We ran r2SCAN on the (40-43) twin boundary in WC-type MoP and found that its shortest Mo-Mo distance is 2.88 Å, its shortest Mo-P distance is 2.36 Å and its shortest P-P distance is 2.19 Å.